Simulation summary

[HSE06] InY3Te6 [Cmc2_1]: computed minimum direct band gap = 1.58 eV, computed Eg^SOC = 1.23 eV, computed smallest same-k valence-to-conduction gap with SOC = 1.42 eV